| formula | space group | theory | remark | energy difference ΔE with respect to the trigonal prismatic 2H phase [meV per atom] |
|---|---|---|---|---|
| 3R-WSe₂ | - | HISS | doubtful: it includes the strain energy of another functional's geometry | 2.12 |
| MoTe₂ | No. 187 | r2SCAN+rVV10 | - | 11.59 |